Computed values

Task: estimate the HSE06 on r²SCAN+rVV10 geometries result for (Mg, Zr) co-doped layered hexagonal GaN with 25% Mg and 25% Zr on the cation sites, layers held flat (stress-free, one quasi-random Ga24Mg12Zr12N48 cell) (remark: this method missed its lab check).
Answer: theoretical electronic band gap (counting any defect levels) 2.31 eV

Q: What does rev-vdW-DF2 give for a 5-layer stack of GaS in AbbA BccB AbbA BccB AbbA stacking (sites lettered from the bottom, anions in capitals) (remark: not checked against measurements)?
A: The theoretical electronic band gap is 1.68 eV.

Q: What does r²SCAN+rVV10 give for CaTiO3 perovskite with 2 Ga on Ti sites and 1 oxygen vacancy per 8 f.u. (lowest arrangement found, stress-free, space group Pm) (remark: not checked against measurements)?
A: The theoretical electronic band gap is 2.82 eV.

Task: estimate the HSE06 on r²SCAN+rVV10 geometries result for the PtS2(1L)/Ga2S3(1L) stack (polar Ga2S3, α-In2Se3 prototype) (1×1 on 1×1 cells, the polar layer strained to fit, the polar layer's dipole towards PtS2, which lies on its fourfold side) (remark: not checked against measurements).
Answer: theoretical electronic band gap 1.47 eV

Q: What does r²SCAN+rVV10 give for Zr-substituted Pca2₁ HfO2, 75% of cation sites (stress-free, one quasi-random Zr24Hf8O64 cell)?
A: The theoretical electronic band gap (counting any defect levels) is 4.47 eV.

Task: estimate the HSE06 on r²SCAN+rVV10 geometries result for polar orthorhombic (Pca21) HfO2 ((011) film at +1% biaxial strain, uniform polarization reversal with oxygen crossing the cation planes, through Pbcm).
Answer: theoretical electronic band gap (at the transition state) 5.93 eV

Q: What does r²SCAN+rVV10 give for (Bi, F) co-doped rutile TiO2 with 1 Bi replacing Ti and 1 F replacing O in 8 formula units (lowest arrangement found, stress-free, space group Cm) (remark: not checked against measurements)?
A: The theoretical electronic band gap is 1.99 eV.

Task: estimate the HSE06 on r²SCAN+rVV10 geometries result for w-AlN:Sc with Sc at 8.33% of cation sites ((0001) film at -2% biaxial strain, one quasi-random Al44Sc4N48 cell) (remark: this method missed its lab check).
Answer: theoretical electronic band gap (counting any defect levels) 5.83 eV

Task: estimate the HSE06 on r²SCAN+rVV10 geometries result for Ge-substituted Pca2₁ ZrO2, 6.25% of cation sites ((111) film at +1% biaxial strain, one quasi-random Zr30Ge2O64 cell) (remark: not checked against measurements).
Answer: theoretical electronic band gap (counting any defect levels) 5.47 eV

Task: estimate the HSE06 on r²SCAN+rVV10 geometries result for tetragonal (P42/nmc) HfO2 with Ba on 9.38% of the cation sites and compensating vacancies on 4.69% of the O sites (stress-free, one quasi-random Hf29Ba3O61 cell) (remark: not checked against measurements; the tetragonal cell is distorted, and is tetragonal only on average).
Answer: theoretical electronic band gap (counting any defect levels) 5.81 eV

Task: estimate the HSE06 hybrid DFT result for wurtzite GaN with Sr on 8.33% of the cation sites and Ti on 8.33% of the cation sites (stress-free, one quasi-random Ga40Sr4Ti4N48 cell) (remark: this method missed its lab check).
Answer: theoretical electronic band gap (counting any defect levels) 2.78 eV

Q: What does DFT-LDA give for TiO2 (anatase, 8 f.u.) with Ti partially replaced by 1 Be and 2 Ta (lowest arrangement found, stress-free, space group P1) (remark: not checked against measurements)?
A: The theoretical electronic band gap is 2.25 eV.

Q: What does HSE06 hybrid DFT give for wurtzite GaN co-doped with Zn (25% of cation sites) and Hf (25% of cation sites) (stress-free, one quasi-random Ga24Zn12Hf12N48 cell) (remark: this method missed its lab check)?
A: The theoretical electronic band gap (counting any defect levels) is 2.52 eV.

Q: What does HSE06 on r²SCAN+rVV10 geometries give for polar orthorhombic (Pca21) ZrO2 ((001) film at 0% biaxial strain, uniform polarization reversal with the polar and spacer layers swapping roles)?
A: The theoretical electronic band gap (at the transition state) is 5.87 eV.

Q: What does HSE06 on r²SCAN+rVV10 geometries give for the 180° domain wall on (21-30) in wurtzite CdSe (an IDB* with a kink every 2½ cells, whose step moves those kinks, at -3% biaxial strain across the polar axis) (remark: not checked against measurements; small changes of the gap are unreliable)?
A: The theoretical electronic band gap (of a single domain, on the supercell's k-mesh) is 1.45 eV, the theoretical electronic band gap (with the walls, on the supercell's k-mesh) is 1.50 eV, the VBM position relative to the single-domain VBM is 0.00 eV and the change in conduction band minimum from the single-domain value is 0.05 eV.

Task: estimate the HSE06 on r²SCAN+rVV10 geometries result for TiO2 in the rutile structure with Ti partially replaced by Ca and Ta (1 and 2, respectively, in 8 formula units) (lowest arrangement found, stress-free, space group Cm) (remark: not checked against measurements).
Answer: theoretical electronic band gap 3.65 eV

Task: estimate the HSE06 on r²SCAN+rVV10 geometries result for w-AlN:Sc with Sc at 16.7% of cation sites ((0001) film at -1% biaxial strain, one quasi-random Al40Sc8N48 cell, uniform polarization reversal through the layered hexagonal structure).
Answer: theoretical electronic band gap (at the transition state) 3.22 eV

Task: estimate the HSE06 on r²SCAN+rVV10 geometries result for an antiparallel bilayer of HfS2 on ZrS2 in AbC AcB stacking (sites lettered from the bottom, anions in capitals, strained to a common lattice) (remark: not checked against measurements).
Answer: theoretical electronic band gap 1.92 eV

Task: estimate the HSE06 on r²SCAN+rVV10 geometries result for P21/c HfO2 co-doped with 12.5% La and 6.25% Ti on the cation sublattice, charge-compensated by vacancies on 3.12% of O sites (stress-free, one quasi-random Hf26La4Ti2O62 cell) (remark: not checked against measurements).
Answer: theoretical electronic band gap (counting any defect levels) 4.53 eV

Task: estimate the HSE06 on r²SCAN+rVV10 geometries result for layered hexagonal GaN alloyed with Sc (25% of the cation sublattice), flat layers imposed (clamped to the wurtzite phase's (0001) plane at +3% biaxial strain, one quasi-random Ga36Sc12N48 cell) (remark: this method missed its lab check).
Answer: theoretical electronic band gap (counting any defect levels) 2.90 eV

Task: estimate the HSE06 on r²SCAN+rVV10 geometries result for Al-doped monoclinic HfO2 (P21/c) with Al on 6.25% of cation sites and charge-compensating vacancies on 1.56% of O sites (clamped to the polar phase's (001) plane at +2% biaxial strain, in its own lowest orientation, one quasi-random Hf30Al2O63 cell) (remark: not checked against measurements).
Answer: theoretical electronic band gap (counting any defect levels) 5.69 eV

Task: estimate the HSE06 on r²SCAN+rVV10 geometries result for a 5-layer stack of WSe2 in AbA CaC BcB CaC AbA stacking (sites lettered from the bottom, anions in capitals) (remark: not checked against measurements).
Answer: theoretical electronic band gap 1.64 eV

Q: What does HSE06 on r²SCAN+rVV10 geometries give for antipolar orthorhombic (Pbca) Hf0.5Zr0.5O2 with Sm on 18.8% of the cation sites and compensating vacancies on 4.69% of the O sites (stress-free, one quasi-random Hf13Zr13Sm6O61 cell) (remark: not checked against measurements; the antipolar phase is strongly distorted; 4f levels left out)?
A: The theoretical electronic band gap (counting any defect levels) is 5.32 eV.

Task: estimate the DD-PBE0 on r²SCAN+rVV10 geometries result for anatase TiO2 ((112) film at +2% biaxial strain, space group C2/c) (remark: not checked against measurements).
Answer: theoretical electronic band gap 3.45 eV

Q: What does HSE06 hybrid DFT give for the tetragonal (P42/nmc) phase of ZrO2 with cation-site V on 12.5% of cation sites and anion-site N on 6.25% of anion sites (stress-free, one quasi-random Zr28V4O60N4 cell) (remark: not checked against measurements; the tetragonal cell is distorted, and is tetragonal only on average)?
A: The theoretical electronic band gap (counting any defect levels) is 3.84 eV.

Task: estimate the HSE06 hybrid DFT result for polar o-ZrO2 with 6.25% of the cations replaced by Sb and 1.56% of the O sites left vacant as compensation (stress-free, one quasi-random Zr30Sb2O63 cell) (remark: not checked against measurements).
Answer: theoretical electronic band gap (counting any defect levels) 3.35 eV

Q: What does rev-vdW-DF2 give for a vdW heterobilayer (top layer SnS2, bottom layer GaS, parallel alignment, AbbA BcA stacking) (sites lettered from the bottom, anions in capitals, strained to a common lattice) (remark: not checked against measurements)?
A: The theoretical electronic band gap is 0.95 eV.

Task: estimate the HSE06 hybrid DFT result for charge-compensated Sm-doped tetragonal HfO2 (P42/nmc) with Sm on 6.25% of cation sites and vacancies on 1.56% of O sites (stress-free, one quasi-random Hf30Sm2O63 cell) (remark: not checked against measurements; the tetragonal cell is distorted, and is tetragonal only on average; 4f levels left out).
Answer: theoretical electronic band gap (counting any defect levels) 6.12 eV

Q: What does HSE06 on r²SCAN+rVV10 geometries give for wurtzite GaN with Y on 33.3% of the cation sites ((0001) film at -2% biaxial strain, one quasi-random Ga32Y16N48 cell, lowest unconstrained path found for polarization reversal in 48 formula units)?
A: The theoretical electronic band gap (at the transition state) is 3.10 eV.

Task: estimate the HSE06 on r²SCAN+rVV10 geometries result for polar o-Hf0.5Zr0.5O2 with 6.25% of the cations replaced by Ga and 1.56% of the O sites left vacant as compensation ((111) film at +1% biaxial strain, one quasi-random Hf15Zr15Ga2O63 cell, uniform polarization reversal through the tetragonal structure) (remark: the tetragonal structure is distorted).
Answer: theoretical electronic band gap (at the transition state) 5.16 eV

Task: estimate the DFT-LDA result for cerium-doped tetragonal-phase Hf0.25Zr0.75O2 (P42/nmc), doping level 6.25% of cation sites (stress-free, one quasi-random Zr23Hf7Ce2O64 cell) (remark: not checked against measurements).
Answer: theoretical electronic band gap (counting any defect levels) 2.55 eV

Task: estimate the DFT (PBEsol) result for w-Al0.67Sc0.33N:B with B at 2.08% of cation sites (stress-free, one quasi-random Al31Sc16BN48 cell) (remark: the same calculation in HSE06 missed its lab check).
Answer: theoretical electronic band gap (counting any defect levels) 2.84 eV